Calculated properties

* rock-salt MgO with 8 Be for Mg in 16 formula units, one quasi-random cell, stress-free, space group P1, pseudocubic axes a ≤ b ≤ c, single domain at 0 K and fixed strain: LDA (remark: the same calculation in r2SCAN+rVV10 missed its lab check; the rock-salt cell is probably only metastable; r2SCAN+rVV10 misses the rise in permittivity seen in real (Be,Mg)O films) mean zero-frequency dielectric permittivity ε(0) 12.7, static κ along the a axis 15.4, static relative permittivity along the b axis 10.3, static k value in the c direction 12.3
* zinc-blende gallium arsenide (F$\bar{4}$3m), As-O pair (AsGa–OAs), lowest-energy configuration for each charge state: r2SCAN lowest principal value of the force dipole tensor at defect charge q = -1, Fermi level at the top of the valence band (positive when it dilates the crystal) -14.3 eV, elastic dipole tensor, middle principal component, q = -1, E$_{F}$ at VBM, positive if the defect expands the lattice -6.3 eV, most positive principal value of the elastic dipole tensor for charge state -1, Fermi level pinned at the VBM (positive for an expansive defect) 1.9 eV